Within r²SCAN+rVV10, a surface O atom (bonded to Hf, and to Zr of the adsorbate; accepting an H bond from N, accepting an H bond from O; level with the adsorbate-free surface's top heavy atom) beside reacted Zr(NMe2)4 (split into C6H18N3Zr (on Hf and O) and C2H7N (with H from the slab, with no bond to the surface)) on hydroxylated monoclinic HfO2(-111), with 2.3 terminal OH and 2.3 bridging OH per nm² (coverage 0.76 per nm²) (remark: other products may be lower) is found to have a bond length d(O-Hf) of 2.07 Å, a distance from surface O to the bonded Zr atom of the adsorbate of 1.94 Å, a H···acceptor distance of the hydrogen bond accepted from O of 1.86 Å and a H···acceptor distance of the hydrogen bond accepted from N of 2.02 Å.